Simulation summary

At the HSE06 level, the (Hf_Al–Ca_Al) defect complex in sapphire (Al2O3) (charge +2, spin 1, about C1 symmetry, nucleus: O with 4 Al at 1.88 to 2.16 Å and 1 O at 2.13 Å, 7.15 Å from the atom with the most spin) shows a net p spin on the atom (in its PAW sphere) of 0.409 electrons.